GGA-PBE predicts that HfWC2 [R-3m] has an enthalpy of formation of -0.42 eV atom⁻¹. GGA-PBE predicts that RbHgOBr [Pmma] has an enthalpy of formation of -1.03 eV atom⁻¹. r2SCAN+rVV10 gives BaCdS2 [Pnma] an enthalpy of formation of -1.63 eV atom⁻¹. r2SCAN+rVV10 predicts that BaBe4PdN4 [P4/mcc] has an enthalpy of formation of -0.76 eV atom⁻¹.